First-principles data

α-GeTe, Na interstitial
functional: HSE06
remark: this charge state isn't settled
closest sodium–tellurium distance, charge state -1: 2.81 Å

ZnTe (space group F-43m, cubic), Na replacing Zn
functional: DD-RSH-CAM
remark: this charge state isn't settled
closest sodium–tellurium distance, charge state 0: 2.79 Å
Na dopant offset from the lattice site at q = 0: 0.22 Å
closest sodium–tellurium distance, charge state -1: 2.76 Å
Na dopant offset from the lattice site at q = -1: 0.05 Å

α-As2Te3 (space group C2/m), interstitial Na
functional: r2SCAN+rVV10
remark: this charge state isn't settled
closest sodium–tellurium distance, charge state +1: 2.97 Å